Within r2SCAN, Y3RuPb3Ge2 (P-62m) (in the unit cell of Y3RuGa3Ge2) (remark: doubtful) is found to have a density of states within about 0.2 eV of the Fermi level of 0.416 states/eV per atom.
Co2PdSi2 (P4/mbm) (under biaxial strain of +2.4% in the (100) plane) was studied in PBEsol, where its density of states within about 0.2 eV of the Fermi level equals 0.575 states/eV per atom, its energy relative to the unstrained cell equals 14.88 meV/atom and its mean in-plane stress, positive in tension equals 8.330 GPa.